Calculations on GaAlN2 in P3m1 (-1% biaxial strain in the (11-20) plane) with HSE06@PBE yield a calculated smallest direct gap of 4.307 eV. Calculations on CaAu2O4 in I41/a (on the lattice of SrAu2O4) with PW91 yield a mean electron effective mass of 2.50 m_e. With DFT-PBEsol, we obtain for Ni in Fm-3m (remark: doubtful) a Drude plasma energy (mean over directions) of 7.203 eV. Experimentally, it has a plasma energy of 4.9 eV. With MACE-MPA-0 (machine-learned potential), we obtain for PdNi3Si4 in R3 a lowest optical phonon at the zone centre (negative if imaginary) of 110.7 cm⁻¹. With MACE-MPA-0 (machine-learned potential), we obtain for monoclinic ordered PdTe0.5Se1.5 in P21 (+2.4% (010) biaxial strain) a volume of 22.2 Å³/atom. Calculations on hcp Lu (4 GPa) with DFT-PBE yield a density of states within about 0.2 eV of the Fermi level of 1.561 states/eV per atom. With mBJ, we obtain for rhombohedral Al2BiLuO6 in R3 (+2.4% (0001) biaxial strain) a hole mass (harmonic mean over directions) of 1.764 m_e. With PW91, we obtain for rhombohedral FeNi3 in R-3m (+1.5% (0001) biaxial strain) a density of states within about 0.2 eV of the Fermi level of 1.182 states/eV per atom, a mean Fermi velocity of 2.745 10⁵ m/s, a spin polarisation near the Fermi level of -71.56 % and a largest spin moment on one atom of 2.632 μB. In experiments on unstrained FeNi3 (phase not stated), the ordered moment is 2.91 μB (for Fe). Calculations on InBN2 in R3m (at 10 GPa) with DFT (r2SCAN) yield a mean electron effective mass of 0.22 m_e. With PBE+D3(BJ), we obtain for WPI in P-6m2 a formation energy of 0.20 eV/atom. With WC, we obtain for orthorhombic AsGaInSb in Pmm2 (+2.4% (001) biaxial strain) an energy relative to the unstrained cell of 7.016 meV/atom and a mean in-plane stress, positive in tension of 1.692 GPa. Calculations on monoclinic GeN2OSi in Cc (+1.5% biaxial strain in (100), no Poisson relaxation) with DFT-PBE (remark: doubtful) yield a hole mass (harmonic mean over directions) of 4.707 m_e. Calculations on BaCaW2S6 in P4/mmm (on the lattice of SrCaW2S6) with DFT-PBEsol yield a mean distance to the nearest neighbour of 2.518 Å and a mean distance from the Ba site to its 12 nearest neighbours of 3.381 Å. With rVV10, we obtain for PtSi in Fm-3m a calculated band gap of 0.00 eV. In the lab, PtSi (phase not stated) shows a band gap of 0 eV (metallic, no gap). With GFN1-xTB (tight binding), we obtain for tetragonal PtS (+1.5% biaxial strain in (001), no Poisson relaxation) (remark: doubtful: it relaxed to a cell whose proportions differ from the given one's by over 8%) an energy relative to the unstrained cell of 6.019 meV/atom and a mean in-plane stress, positive in tension of 3.337 GPa. Calculations on trigonal AlBNSb in P3m1 with hybrid DFT (HSE06) yield a calculated band gap of 0.00 eV. Calculations on Au3Ag5 in Pm (-1% uniaxial strain along [100]) with DFT-PBEsol yield a volume of 16.7 Å³/atom. Calculations on tetragonal ordered Fe3Ge0.5Si0.5 in P4/mmm with DFT-PBE yield a net magnetic moment of 1.60 μB/atom. Calculations on hexagonal BrF2La2N in P-6m2 with PET-MAD-S 1.6 (machine-learned potential) yield a bulk modulus of 75 GPa. With rev-vdW-DF2, we obtain for orthorhombic CuO4Sn3 in Fmm2 (remark: doubtful) a hole mass (harmonic mean over directions) of 1.359 m_e. Calculations on triclinic Li4O5Te in P-1 (-3% (010) biaxial strain) with DFT-PBE yield a mean electron effective mass of 0.68 m_e. Calculations on monoclinic Co2Ni2Si3V in Pm with revPBE yield a density of states within about 0.2 eV of the Fermi level of 0.498 states/eV per atom. With DFT-PBEsol, we obtain for tetragonal Al5Rh2Ru3 in P4/mmm (-2% (100) biaxial strain) a lattice constant c of 14.58 Å, a density of 8.315 g/cm³, a mean distance to the nearest neighbour of 2.548 Å, a shortest distance from Rh to its first shell of neighbours of 2.575 Å, a longest distance from Rh to its first shell of neighbours of 2.576 Å and a strain normal to the (100) plane of 1.862 %. With PET-OMat-S (machine-learned potential), we obtain for cubic perovskite GeI3Na a volume of 41.6 Å³/atom.